Computed values

Within GGA-PBEsol, the (110) surface plane of CoAgAl2 [P4/mmm] (8.1 Å film) is found to have a surface energy per unit area of 1.61 J/m2.
Within PET-OMAD-S (machine-learned potential), the (100) surface of GePb2 [I-4m2] (9.3 Å film) is found to have a surface energy per unit area of 0.13 J/m2.
The (001) surface plane of TiO2 [Pnma] (4.5 Å film) was studied in CHGNet 0.3.0 (machine-learned potential), where its surface energy per unit area equals 0.73 J/m2. When TiO2 (rutile, P42/mnm) is measured, the mean surface energy is 2.2 J/m² (surface enthalpy).
The (100) surface plane of epsilon-HfH2 [I4/mmm] (8.7 Å film) was studied in PET-MAD-S 1.6 (machine-learned potential), where its surface energy per unit area equals 2.12 J/m2.